DFT results

r2SCAN run on MgGeTeO6 [P-31c] finished: vibrational free energy (50 K) = 79 meV/atom, vibrational free energy (100 K) = 79 meV/atom, vibrational free energy (200 K) = 73 meV/atom, vibrational free energy (298 K) = 61 meV/atom, vibrational free energy (600 K) = -10 meV/atom, vibrational free energy (1000 K) = -157 meV/atom
r2SCAN run on ScNiGa2 [Cmcm] finished: vibrational free energy (50 K) = 33 meV/atom, vibrational free energy (100 K) = 30 meV/atom, vibrational free energy (200 K) = 14 meV/atom, vibrational free energy (298 K) = -14 meV/atom, vibrational free energy (600 K) = -140 meV/atom, vibrational free energy (1000 K) = -367 meV/atom
r2SCAN run on Ba2Cu2SeSF2 [P4mm] finished: vibrational free energy (50 K) = 26 meV/atom, vibrational free energy (100 K) = 21 meV/atom, vibrational free energy (200 K) = -2 meV/atom, vibrational free energy (298 K) = -37 meV/atom, vibrational free energy (600 K) = -185 meV/atom, vibrational free energy (1000 K) = -442 meV/atom
r2SCAN run on Hf2ZrPt4Sb4 [I-42m] finished: vibrational free energy (50 K) = 25 meV/atom, vibrational free energy (100 K) = 20 meV/atom, vibrational free energy (200 K) = -2 meV/atom, vibrational free energy (298 K) = -36 meV/atom, vibrational free energy (600 K) = -184 meV/atom, vibrational free energy (1000 K) = -439 meV/atom
r2SCAN run on La2Fe2S5 [Cmc21] finished: vibrational free energy (50 K) = 33 meV/atom, vibrational free energy (100 K) = 30 meV/atom, vibrational free energy (200 K) = 12 meV/atom, vibrational free energy (298 K) = -17 meV/atom, vibrational free energy (600 K) = -147 meV/atom, vibrational free energy (1000 K) = -379 meV/atom
r2SCAN run on chalcopyrite AgAlS2 [I-42d] finished: vibrational free energy (50 K) = 42 meV/atom, vibrational free energy (100 K) = 37 meV/atom, vibrational free energy (200 K) = 19 meV/atom, vibrational free energy (298 K) = -9 meV/atom, vibrational free energy (600 K) = -134 meV/atom, vibrational free energy (1000 K) = -359 meV/atom
r2SCAN run on Ca2MnWN4 [Pmn21] finished: vibrational free energy (50 K) = 66 meV/atom, vibrational free energy (100 K) = 64 meV/atom, vibrational free energy (200 K) = 54 meV/atom, vibrational free energy (298 K) = 36 meV/atom, vibrational free energy (600 K) = -54 meV/atom, vibrational free energy (1000 K) = -229 meV/atom
r2SCAN run on CsLiSO3·2H2O [Cm] finished: vibrational free energy (50 K) = 151 meV/atom, vibrational free energy (100 K) = 148 meV/atom, vibrational free energy (200 K) = 137 meV/atom, vibrational free energy (298 K) = 120 meV/atom, vibrational free energy (600 K) = 41 meV/atom, vibrational free energy (1000 K) = -111 meV/atom
r2SCAN run on pyrochlore Tb2Ru2O7 finished: vibrational free energy (50 K) = 64 meV/atom, vibrational free energy (100 K) = 63 meV/atom, vibrational free energy (200 K) = 53 meV/atom, vibrational free energy (298 K) = 37 meV/atom, vibrational free energy (600 K) = -51 meV/atom, vibrational free energy (1000 K) = -223 meV/atom
r2SCAN run on TiCoP [Pnma] finished: vibrational free energy (50 K) = 53 meV/atom, vibrational free energy (100 K) = 52 meV/atom, vibrational free energy (200 K) = 44 meV/atom, vibrational free energy (298 K) = 27 meV/atom, vibrational free energy (600 K) = -64 meV/atom, vibrational free energy (1000 K) = -242 meV/atom
r2SCAN+U run on perovskite DyCoO3 finished: vibrational free energy (50 K) = 70 meV/atom, vibrational free energy (100 K) = 69 meV/atom, vibrational free energy (200 K) = 61 meV/atom, vibrational free energy (298 K) = 47 meV/atom, vibrational free energy (600 K) = -33 meV/atom, vibrational free energy (1000 K) = -195 meV/atom
r2SCAN run on cubic ZrV2O7 [Pa-3] finished: vibrational free energy (50 K) = 72 meV/atom, vibrational free energy (100 K) = 69 meV/atom, vibrational free energy (200 K) = 58 meV/atom, vibrational free energy (298 K) = 39 meV/atom, vibrational free energy (600 K) = -54 meV/atom, vibrational free energy (1000 K) = -231 meV/atom